compound & space group & system & theory & mean atomic volume [A^3/atom] \\
\hline
orthorhombic Al1 In1 P1 Sb1 & Pmm2, No. 25 & +2.4% uniaxial strain along [001] & DFT-r2SCAN & 27.5 \\